First-principles data

We ran DFT-r2SCAN on YAgPb intermetallic in P-62m and found that its 11 component of the elastic stiffness tensor in Voigt notation is 112 GPa, its 12 component of the elastic stiffness tensor in Voigt notation is 42.5 GPa, its 13 component of the elastic stiffness tensor in Voigt notation is 58.1 GPa, its 33 component of the elastic stiffness tensor in Voigt notation is 113 GPa and its 44 component of the elastic stiffness tensor in Voigt notation is 45.8 GPa.
We ran r2SCAN+rVV10 on C12H12AgN3O5 in P-1 and found that its 45 component of the elastic stiffness tensor in Voigt notation is -5.5 GPa, its 46 component of the elastic stiffness tensor in Voigt notation is 0.7 GPa and its 56 component of the elastic stiffness tensor in Voigt notation is -3.6 GPa.